Simulation summary

With GGA-PBEsol, we obtain for monoclinic AsBaO8PSe in #8 (remark: doubtful: the cell and its end members may not have kept one structure) an energy of mixing ΔE_mix (reference states: BaSeP2O8 and BaSeAs2O8, both in space group C2/m) of 2.634 meV atom⁻¹.